## InGa<sub>3</sub>Al<sub>4</sub>N<sub>8</sub> (P3m1, trigonal), Zn dopant on an Al site (site 4 of 4), sublattice concentration 1/12
MS0 results
remark: doubtful: it includes the strain energy of another functional's geometry
substitution energy: 4.67 eV